DFT results

| Formula | Symmetry | Functional | Total magnetic moment per atom [μB/atom] |
|---|---|---|---|
| IMnS | Pmmn | r2SCAN+rVV10 | 1.33 |
| Hf5Sn2Sb2 | Cmcm | r2SCAN+rVV10 | 0.00 |
| Cs2O4S | C2/m | DFT (PBE) | 0.00 |
| AlAu2Gd | Fm-3m | DFT (r2SCAN) | 0.00 |